{"formula": "Ba2AgGe3", "sg": "Fmmm, #69", "xc": "r2SCAN", "R at λ = 450 nm [%]": 39, "R at λ = 550 nm [%]": 44, "R at λ = 633 nm [%]": 43, "R at λ = 650 nm [%]": 43}
{"formula": "Nb4SnC2S", "sg": "P-6m2, #187", "xc": "r2SCAN", "R at λ = 450 nm [%]": 42, "R at λ = 550 nm [%]": 54, "R at λ = 633 nm [%]": 62, "R at λ = 650 nm [%]": 64}
{"formula": "Sr2Rh4ZnGe3", "sg": "P-4m2", "xc": "r2SCAN", "R at λ = 450 nm [%]": 53, "R at λ = 550 nm [%]": 54, "R at λ = 633 nm [%]": 57, "R at λ = 650 nm [%]": 57}
{"formula": "Pd6Pt2Cu", "sg": "C2/m, #12", "xc": "r2SCAN", "R at λ = 450 nm [%]": 65, "R at λ = 550 nm [%]": 73, "R at λ = 633 nm [%]": 75, "R at λ = 650 nm [%]": 76}
{"formula": "BaYGa", "sg": "P4/nmm, #129", "xc": "r2SCAN", "R at λ = 450 nm [%]": 51, "R at λ = 550 nm [%]": 51, "R at λ = 633 nm [%]": 50, "R at λ = 650 nm [%]": 48}
{"formula": "La4SbTe7", "sg": "P-4m2", "xc": "r2SCAN+rVV10", "R at λ = 450 nm [%]": 34, "R at λ = 550 nm [%]": 28, "R at λ = 633 nm [%]": 25, "R at λ = 650 nm [%]": 25}
{"formula": "ScRhPtCu", "sg": "F-43m", "xc": "r2SCAN", "R at λ = 450 nm [%]": 48, "R at λ = 550 nm [%]": 61, "R at λ = 633 nm [%]": 62, "R at λ = 650 nm [%]": 61}
{"formula": "TiPtAuAl", "sg": "F-43m", "xc": "r2SCAN", "R at λ = 450 nm [%]": 40, "R at λ = 550 nm [%]": 42, "R at λ = 633 nm [%]": 43, "R at λ = 650 nm [%]": 44}
{"formula": "Nb2Se", "sg": "P4/nmm, #129", "xc": "r2SCAN+rVV10", "R at λ = 450 nm [%]": 44, "R at λ = 550 nm [%]": 49, "R at λ = 633 nm [%]": 52, "R at λ = 650 nm [%]": 53}
{"formula": "MgNiIr4Ga2", "sg": "P4/mmm, #123", "xc": "r2SCAN", "R at λ = 450 nm [%]": 54, "R at λ = 550 nm [%]": 54, "R at λ = 633 nm [%]": 53, "R at λ = 650 nm [%]": 54}
{"formula": "Ti2ZnC MAX phase", "xc": "r2SCAN", "R at λ = 450 nm [%]": 50, "R at λ = 550 nm [%]": 37, "R at λ = 633 nm [%]": 41, "R at λ = 650 nm [%]": 42}
{"formula": "La3IrIn2", "sg": "Cmmm, #65", "xc": "r2SCAN", "R at λ = 450 nm [%]": 53, "R at λ = 550 nm [%]": 56, "R at λ = 633 nm [%]": 59, "R at λ = 650 nm [%]": 58}
{"formula": "Nb2IrB2", "sg": "P4/mbm", "xc": "r2SCAN", "R at λ = 450 nm [%]": 49, "R at λ = 550 nm [%]": 50, "R at λ = 633 nm [%]": 50, "R at λ = 650 nm [%]": 51}
{"formula": "Ca2Cu3ZnAs4", "sg": "P-4m2, #115", "xc": "r2SCAN", "R at λ = 450 nm [%]": 44, "R at λ = 550 nm [%]": 43, "R at λ = 633 nm [%]": 38, "R at λ = 650 nm [%]": 37}
{"formula": "SrLaIn2", "sg": "Pmmm, #47", "xc": "r2SCAN", "R at λ = 450 nm [%]": 55, "R at λ = 550 nm [%]": 61, "R at λ = 633 nm [%]": 59, "R at λ = 650 nm [%]": 59}
{"formula": "Ta5Mn", "sg": "P4/mmm", "xc": "r2SCAN", "R at λ = 450 nm [%]": 53, "R at λ = 550 nm [%]": 55, "R at λ = 633 nm [%]": 57, "R at λ = 650 nm [%]": 57}
{"formula": "RbCd4As2P", "sg": "R-3m, #166", "xc": "r2SCAN+rVV10", "R at λ = 450 nm [%]": 38, "R at λ = 550 nm [%]": 31, "R at λ = 633 nm [%]": 33, "R at λ = 650 nm [%]": 33}
{"formula": "C10H8BrS8", "sg": "C2/c, #15", "xc": "r2SCAN+rVV10", "R at λ = 450 nm [%]": 17, "R at λ = 550 nm [%]": 13, "R at λ = 633 nm [%]": 11, "R at λ = 650 nm [%]": 11}
{"formula": "Sr2PdPtIn4", "sg": "Amm2, #38", "xc": "r2SCAN", "R at λ = 450 nm [%]": 53, "R at λ = 550 nm [%]": 51, "R at λ = 633 nm [%]": 52, "R at λ = 650 nm [%]": 53}
{"formula": "Sc6NiSb2", "sg": "P-62m, #189", "xc": "r2SCAN", "R at λ = 450 nm [%]": 41, "R at λ = 550 nm [%]": 40, "R at λ = 633 nm [%]": 40, "R at λ = 650 nm [%]": 41}
{"formula": "MgNiGa", "sg": "Imma, #74", "xc": "r2SCAN", "R at λ = 450 nm [%]": 49, "R at λ = 550 nm [%]": 54, "R at λ = 633 nm [%]": 61, "R at λ = 650 nm [%]": 62}
{"formula": "HoH2", "sg": "Fm-3m, #225", "xc": "r2SCAN", "R at λ = 450 nm [%]": 28, "R at λ = 550 nm [%]": 19, "R at λ = 633 nm [%]": 5, "R at λ = 650 nm [%]": 2}
{"formula": "Bi2Rh2O7", "sg": "Fd-3m", "xc": "r2SCAN", "R at λ = 450 nm [%]": 28, "R at λ = 550 nm [%]": 20, "R at λ = 633 nm [%]": 13, "R at λ = 650 nm [%]": 13}
{"formula": "GdRh3Si2", "sg": "P6/mmm, #191", "xc": "r2SCAN", "R at λ = 450 nm [%]": 43, "R at λ = 550 nm [%]": 63, "R at λ = 633 nm [%]": 63, "R at λ = 650 nm [%]": 62}
{"formula": "Ni20Sn3B6", "sg": "Fm-3m, #225", "xc": "r2SCAN", "R at λ = 450 nm [%]": 45, "R at λ = 550 nm [%]": 48, "R at λ = 633 nm [%]": 54, "R at λ = 650 nm [%]": 55}
{"formula": "BaCa4Au5", "sg": "P4/mmm, #123", "xc": "r2SCAN", "R at λ = 450 nm [%]": 42, "R at λ = 550 nm [%]": 32, "R at λ = 633 nm [%]": 57, "R at λ = 650 nm [%]": 62}
{"formula": "Mg12AgIn3", "sg": "P4/mmm, #123", "xc": "r2SCAN", "R at λ = 450 nm [%]": 83, "R at λ = 550 nm [%]": 82, "R at λ = 633 nm [%]": 86, "R at λ = 650 nm [%]": 86}
{"formula": "BaY5Zn6", "sg": "Cmmm, #65", "xc": "r2SCAN", "R at λ = 450 nm [%]": 51, "R at λ = 550 nm [%]": 51, "R at λ = 633 nm [%]": 52, "R at λ = 650 nm [%]": 52}
{"formula": "NbPd2Au", "sg": "Pm", "xc": "r2SCAN", "R at λ = 450 nm [%]": 54, "R at λ = 550 nm [%]": 56, "R at λ = 633 nm [%]": 58, "R at λ = 650 nm [%]": 58}
{"formula": "Ti6BAs2", "sg": "P-62m, #189", "xc": "r2SCAN", "R at λ = 450 nm [%]": 42, "R at λ = 550 nm [%]": 50, "R at λ = 633 nm [%]": 59, "R at λ = 650 nm [%]": 59}
{"formula": "YMgCuZn", "sg": "F-43m, #216", "xc": "r2SCAN", "R at λ = 450 nm [%]": 41, "R at λ = 550 nm [%]": 30, "R at λ = 633 nm [%]": 56, "R at λ = 650 nm [%]": 60}
{"formula": "Ba2Pd5In4", "sg": "Fmmm, #69", "xc": "r2SCAN", "R at λ = 450 nm [%]": 42, "R at λ = 550 nm [%]": 56, "R at λ = 633 nm [%]": 62, "R at λ = 650 nm [%]": 62}